Calculated properties

HSE predicts that an O vacancy near an interface of the Hf0.5Zr0.5O2/SiO2/Si(001) stack (1.8 Å into the amorphous Hf0.5Zr0.5O2 from interface 3, the second interface of SiO2 with Hf0.5Zr0.5O2, at a site bonded to 1 Hf + 1 Si) (remark: one site in one model; shallow levels aren't counted) has a defect charge stable across the Si bandgap of 0.00 e.
r²SCAN predicts that an O vacancy near the interface of HfSiO4 on Si(001) (5.7 Å into the amorphous HfSiO4 from interface 2, the lower (001) face of Si against HfSiO4, at a site bonded to 2 Si) (remark: one site in one model; shallow levels aren't counted) has a defect charge stable across the Si bandgap of 0.00 e.
HISS predicts that a Si dangling-bond site (backing atoms Si, Si, O) with incorporated chlorine in the vicinity of the interface of Al2O3 with (001)-oriented Si (distance from interface 2 0.6 Å, within Si, underside (001) face adjoining Al2O3) (remark: one site in one model; shallow levels aren't counted; a lower structure may be missing) has a defect charge stable across the Si bandgap of 0.00 e.
HISS gives a Si dangling bond (backed by three O) with added O near the interface of SiO2 on Si(001) (within non-crystalline SiO2, 3.1 Å from interface no. 1) (remark: one site in one model; shallow levels aren't counted; a lower structure may be missing; the defect moves or rebonds away from this site) a defect charge stable across the Si bandgap of -1 e.
HSE gives oxygen vacancy near the interface of silicon (001) with Si4O5N2 (within a-Si4O5N2, 0.3 Å beyond interface 1, first shell of 2 Si) (remark: one site in one model; shallow levels aren't counted) a defect charge stable across the Si bandgap of 0.00 e.
HSE gives Si_3≡Si• + Cl near the HfO2/Si(001) interface (distance from interface 2 0.7 Å, within Si, underside (001) face adjoining HfO2) (remark: one site in one model; shallow levels aren't counted; a lower structure may be missing; the passivant also bonds to other atoms) a defect charge stable across the Si bandgap of 0.00 e.
HSE gives the H-decorated N dangling bond at an Si–N–Si site close to the Si3N4-on-Si(001) interface (within non-crystalline Si3N4, 4.2 Å from interface no. 2) (remark: one site in one model; shallow levels aren't counted; a lower structure may be missing) a defect charge stable across the Si bandgap of 0.00 e.